* amorphous SiO2 with 4.1 OH per nm², bis(ethylcyclopentadienyl)ruthenium adsorbed on a full inhibitor layer of benzoic acid (bound by PhCOOH + OH* → C7H5O2* + H2O; 3.4 per nm²), less one molecule per cell,, 1.45 nm² cell: r2SCAN+rVV10 (remark: one patch of a glass that a learned potential made; the slab has a lower form) shortest H–Si distance between the molecule and the surface (H in the molecule, Si in the surface) 2.89 Å, z(Ru, precursor) − z(top heavy atom, undisturbed layer) -0.5 Å, Q_Bader(adsorbate) 0.01 e